Calculated properties

[ωB97M-V/SMD//B3LYP-D4] intermediate II of the aqueous-phase cleavage of Si–Ge in SiH(GeH3)2–GeH3 (SiGe cluster) by OH⁻ together with N(CH3)4⁺, 3 further explicit waters, etchant at 1 mol/L, its parts already together, associative path; at this point: with the bond broken and a new group on the center: IAO partial charge of the central Si = 0.75 e, intrinsic atomic orbital (IAO) charge of the departing germanium = -0.36 e, Wiberg bond index (WBI) for the new Si-O bond = 0.75